{"compound": "dissociation of adsorbed N2H4 into adsorbed NH2NH and H on NH-precovered Mo(321) (12.6 NH per nm²)", "system": "supercell area of 1.11 nm²", "method": "rev-vdW-DF2", "remark": "this method missed its lab check on clean surfaces' barriers; any barrier to entering the layer is left out", "apparent activation energy relative to the gas-phase reactant [eV]": -0.47}
{"compound": "β-Si3N4(0001) with 6.0 NH2 and 6.0 NH per nm²", "system": "band of the N-H stretch of weakly hydrogen-bonded NH bonded to two Si (2 modes per cell) at the reacting site before the step Ru(dmbd)(CO)3 → Ru(dmbd)(CO)2* + CO (dmbd = 2,3-dimethylbutadiene), 1.5 nm² cell", "method": "PBEsol", "remark": "not checked against measurements", "out-of-plane IR intensity per cell [km/mol]": 37}
{"compound": "reaction Co(CO)3(NO)* → Co(CO)3* + NO* on the Co/Si termination of CoSi(100) precovered by H at 12.8 per nm²", "system": "supercell area of 1.17 nm²", "method": "harmonic transition-state theory on optB88-vdW//rev-vdW-DF2", "remark": "the same calculation in rev-vdW-DF2 missed its lab check on clean surfaces' barriers; the layer rearranges into a higher form than its reference, and a lower one may exist; an adsorbed state may be short-lived; it may split as it lands; only an estimate, as no saddle converged; may be too fast, as any rise to the separated fragments isn't counted; further bonds break past the saddle", "log₁₀ of the forward rate constant kf (s⁻¹) at 200 °C": 5.7, "log₁₀ of the forward rate constant kf (s⁻¹) at 300 °C": 7.0, "log₁₀ of the forward rate constant kf (s⁻¹) at 400 °C": 8.0}
{"compound": "Au", "space_group": "#225", "system": "1/2⟨110⟩ edge dislocation with an He interstitial, b = 1/2⟨110⟩, ξ ∥ ⟨112⟩, (111) glide plane, defect repeated periodically every 10.0 Å along the line", "method": "PBEsol", "nearest-neighbor distance of He at the dislocation core [Å]": 2.23, "q_Löwdin(He) at the dislocation core [e]": 0.03, "separation between the most favourable binding site and the centre of the dislocation core [Å]": 4.3, "Voronoi excess volume of its most favourable core site before segregation [%]": 3.4}
{"compound": "gas-phase protolysis Rh(cod)Cp + HBr → Rh(cod)Br + CpH", "system": "cod: 1,5-cyclooctadiene", "method": "transition-state theory with Eckart tunneling on r²SCAN-D4//ωB97X-D3(BJ)", "remark": "the same calculation in ωB97M-V missed its lab check on rates", "log₁₀ of the rate coefficient in cm³ molecule⁻¹ s⁻¹ at 100 °C in the high-pressure limit": -19.3, "log₁₀ of the rate coefficient in cm³ molecule⁻¹ s⁻¹ at 200 °C in the high-pressure limit": -18.1, "log₁₀ of the rate coefficient in cm³ molecule⁻¹ s⁻¹ at 300 °C in the high-pressure limit": -17.4, "log₁₀ of the rate coefficient in cm³ molecule⁻¹ s⁻¹ at 400 °C in the high-pressure limit": -16.8}
{"compound": "H-terminated Ge(110) with one H per top-layer Ge atom", "system": "etch step (*Ge)(*GeH)GeBr2 + Br2(g) → (*GeH)GeBr3 + *GeBr (Br2 breaking the Ge-Ge back bond; once the site has reacted with 1 HBr), 1.36 nm² supercell", "method": "r²SCAN+rVV10", "length of the new Ge-Br bond in the product (shorter of two) [Å]": 2.32, "length of the new Ge-Br bond in the product (longer of two) [Å]": 2.36}
{"compound": "amorphous In-Ga-Zn oxide (In:Ga:Zn = 1:1:2)", "system": "O atom (bonded to 1 In, 1 Ga and 2 Zn; 2.84 Å from the defect) at an O vacancy with one H 2.1 Å away (charge -1; as H on metal; the missing O was bonded to 2 Ga and 1 Zn; the metals nearest to the vacant site are Ga at 1.4 Å, Ga at 1.4 Å, Zn at 2.1 Å, In at 3.1 Å and Zn at 3.1 Å)", "method": "LAK on r²SCAN geometries", "remark": "such values missed their lab check; a learned potential made the glass; metals trap two of the electrons, and in HSE06 such forms are almost never as stable as charge +1", "¹⁷O quadrupole coupling constant (C_Q) [MHz]": -2.97}
{"compound": "pre-reaction complex of the gas-phase insertion InF3 + SiHCl → In(SiHClF)F2", "system": "multiplicity = 1", "method": "PW6B95-D3(BJ)//ωB97X-D3(BJ)", "remark": "not checked against measurements", "ΔH(298 K) relative to separated reactants [kJ mol⁻¹]": -170.0}